First-principles data

a-TiO2 slab with 4.1 surface OH per nm², TiCl4 adsorbed on a full inhibitor layer of acetylacetone (enol) (bound by Hacac + OH* → C5H7O2* + H2O; 2.0 per nm²), less one molecule per cell,, surface cell area 1.46 nm² by transition-state theory on rev-vdW-DF2//r2SCAN+rVV10 (remark: not checked against measurements; a better pose may have been missed; one patch of a glass that a learned potential made; with estimated vibrations) => Arrhenius E_des for intact molecular desorption at 250 °C 0.68 eV, log10 of the molecular desorption rate constant in s⁻¹ at 150 °C 9.2, log10 of the molecular desorption rate constant in s⁻¹ at 250 °C 10.8, log10 of the molecular desorption rate constant in s⁻¹ at 350 °C 11.8
W(110) (clean surface), MoCl5 adsorbed on a full inhibitor layer of benzoic acid (bound by PhCOOH → C7H5O2* + ½ H2; 2.0 per nm²), surface cell area 1.48 nm² by transition-state theory on optB88-vdW//r2SCAN+rVV10 (remark: not checked against measurements; the inhibitors move aside, over an unknown barrier; with estimated vibrations) => Arrhenius E_des for intact molecular desorption at 400 °C 1.49 eV, log10 of the molecular desorption rate constant in s⁻¹ at 250 °C 3.3, log10 of the molecular desorption rate constant in s⁻¹ at 400 °C 6.6, log10 of the molecular desorption rate constant in s⁻¹ at 550 °C 8.6
chlorinated monoclinic HfO2(-111) slab with a terminal Cl density of 2.3 nm⁻² and a bridging Cl density of 6.9 nm⁻², RuO4 adsorbed, surface cell area 1.31 nm² by transition-state theory on HSE06-D3(BJ)//r2SCAN+rVV10 (remark: not checked against measurements; includes the strain of a crowded layer) => Arrhenius E_des for intact molecular desorption at 250 °C 0.35 eV, log10 of the molecular desorption rate constant in s⁻¹ at 150 °C 10.8, log10 of the molecular desorption rate constant in s⁻¹ at 250 °C 11.6, log10 of the molecular desorption rate constant in s⁻¹ at 350 °C 12.2, log10 of the molecular desorption rate constant in s⁻¹ at 450 °C 12.5
amorphous MoO3 with 4.1 OH per nm² (a model of molybdenum's native oxide), H2O adsorbed on a full inhibitor layer of acetic acid (bound by AcOH + OH* → C2H3O2* + H2O; 4.1 per nm²), 1.46 nm² cell by transition-state theory on rev-vdW-DF2//r2SCAN+rVV10 (remark: r2SCAN+rVV10 missed its lab check on layers' densities and losses; one patch of a glass that a learned potential made) => Arrhenius E_des for intact molecular desorption at 250 °C 0.26 eV, log10 of the molecular desorption rate constant in s⁻¹ at 150 °C 11.9, log10 of the molecular desorption rate constant in s⁻¹ at 250 °C 12.5, log10 of the molecular desorption rate constant in s⁻¹ at 350 °C 12.9, log10 of the molecular desorption rate constant in s⁻¹ at 450 °C 13.2